{"formula": "amorphous SiO2 with 4.1 OH per nm²", "case": "band of the bend of CH bonded to two C and Hf (the 6th highest in wavenumber of 6 such; 3 modes per cell) at the reacting site after the step O-H* + (O)2Hf(C5H5)(NMe2)* → (O)3Hf(C5H5)* + HNMe2 (earlier: HfCp(NMe2)3 binds at O-H and loses NMe2 as HNMe2, then the grafted group loses NMe2 as HNMe2 to another O-H), 1.5 nm² cell", "xc": "r²SCAN+rVV10", "remark": "such values missed their lab check in r2SCAN+rVV10; one small patch, and a learned potential made the glass; the product may have lower forms", "harmonic wavenumber (intensity-weighted mean) [cm-1]": 835, "harmonic wavenumber with D in place of H [cm-1]": 649}